{"compound": "O vacancy near the SiO2/Si0.75Ge0.25(110) interface, with Si0.75Ge0.25 strained to Si", "system": "0.6 Å into the amorphous SiO2 from interface 2, at a site bonded to 2 Si", "method": "TASK", "remark": "one site in one model; one charge is only metastable; the same calculation in HSE06 missed its lab check", "transition level above valence band of Si0.75Ge0.25 (+1/0) [eV]": -3.05}